Calculated properties

With DFT (PBEsol), we obtain for the (111) facet of fcc Ba (d_slab = 10.7 Å) a specific surface energy of 0.35 J m⁻².

With PET-OMat-S+D3(BJ) (machine-learned potential), we obtain for AlGa3Te2Se2 (P3m1) a bulk modulus B of 28 GPa.

With PET-OMat-S+D3(BJ) (machine-learned potential), we obtain for the (112̄0) facet of GaAlO₃ (R3c, no. 161) (d_slab = 9.9 Å) a specific surface energy of 1.96 J m⁻².

Calculations on the neutral V_Si defect (site 3 of 3) in ordered Ge₁.₅Si₁.₅N₄ (Pm, no. 6) (28-atom simulation cell) with DFT (PBEsol) yield a net spin magnetisation per cell of 3.998 Bohr magnetons.

Calculations on TiMo (Pm3̄m, no. 221) with DFT (r2SCAN) yield a lattice parameter a of 3.155 Å.

With MS2, we obtain for the (110) facet of cubic AlP (d_slab = 9.7 Å) an ionisation energy of 6.03 eV.

With DFT (PBE), we obtain for ZnNiIn4O8 (F-43m) (remark: doubtful: it includes the strain energy of another functional's geometry) a formation enthalpy of -1.34 eV per atom.

With DFT (LDA), we obtain for the neutral V_Ag defect in Ti₂AgIn (P4mm, no. 99) (relative to the pure elements, supercell of 32 atoms) a defect formation energy of 1.14 eV.

With DFT (PBE), we obtain for Hf2TiNb3N6 (P3m1) a density of states within about 0.4 eV of the Fermi energy of 0.325 states/eV per atom, a VRH shear modulus G of 158.5 GPa, a Young's modulus (Voigt–Reuss–Hill average) of 401.0 GPa, a C11 of 537.8 GPa, a C12 of 167.3 GPa and a C13 of 142.3 GPa.

With WC, we obtain for the (001) facet of AuAl (Pnma, no. 62) (d_slab = 9.4 Å) a density of states within about 0.2 eV of the Fermi energy of 0.331 states/eV per atom.

With MACE-MPA-0 (machine-learned potential), we obtain for Fe substituting for Ni in NiZnSb (F-43m) (1 in 8) a substitution energy E_sub of 0.98 eV.

Calculations on NbW₂MoSi₈ (Cmmm, no. 65) with DFT (PBEsol) yield a density of states within about 0.4 eV of the Fermi energy of 0.235 states/eV per atom, a VRH shear modulus G of 167.3 GPa, a Young's modulus (Voigt–Reuss–Hill average) of 399.1 GPa, a Poisson's ratio νH in the Hill approximation of 0.193, a longitudinal wave velocity of the polycrystalline aggregate of 7.436 km s⁻¹ and a polycrystalline shear wave velocity of 4.588 km s⁻¹.

With DFT (PBEsol), we obtain for Si substituting for P in CaCuP (P63/mmc) (1 in 8) a substitution energy E_sub of 1.42 eV.

With DFT (PBEsol), we obtain for the (101̄0) facet of NiFe (R3̄m, no. 166) (d_slab = 3.6 Å) an E_vac − EF of 4.69 eV.

Calculations on the (11-20) surface of GaAlP2 (R3m) (7.7 Å film) with MS2 (remark: doubtful: it includes the strain energy of another functional's geometry) yield a specific surface energy of 0.97 J m⁻².

With DFT (PBE), we obtain for the neutral Baᵢ defect in BaPd₂As₂ (P2/m, no. 10) (relative to the pure elements, supercell of 30 atoms) (remark: doubtful: it includes the strain energy of another functional's geometry) a defect formation energy of 3.00 eV.

Measurements on SiO2 (phase not stated) find a mean surface energy of 0.307 J/m² (silica). With BKS (force field), we obtain for the (100) facet of stishovite (SiO₂) (d_slab = 6.3 Å) a specific surface energy of 3.02 J m⁻².

Calculations on ordered In₀.₅Ga₀.₅As₀.₅Sb₀.₅ (Pmm2, no. 25) with PET-OMAD-S (machine-learned potential) yield a V/N of 28.3 Å^3/atom.

Calculations on ordered In₀.₅Ga₀.₅Sb (P3m1, no. 156) with DFT (PBEsol) (remark: without LO-TO splitting) yield a top zone-centre optical mode of 205 1/cm.

With AM05, we obtain for a neutral Al-on-Sc antisite (site 1 of 2) in Sc4AlInN6 (Cmmm) (24-atom cell) a calculated largest Eg near the Fermi energy of 0.560 eV and a calculated ε(lowest unoccupied) − ε(highest occupied) of 0.560 eV.

With PBEsol+D3(BJ), we obtain for a 2D sheet of Bi₃SbSe₆ (remark: doubtful) an ionisation energy of 5.91 eV.

With PET-MAD-S 1.6+D3(BJ) (machine-learned potential), we obtain for the S_Cl defect in B1 AgCl (substituted fraction x = 1/16) a substitution energy E_sub of 0.91 eV.

Calculations on ZrTi2 (P-6m2) with DFT (LDA) yield a density of states within about 0.2 eV of the Fermi energy of 1.214 states/eV per atom and a mean Fermi velocity ⟨vF⟩ of 2.294 10⁵ m/s.

With MACE-MPA-0 (machine-learned potential), we obtain for HfGeZrTiO₈ (P2, no. 3) a formation enthalpy of -3.01 eV per atom.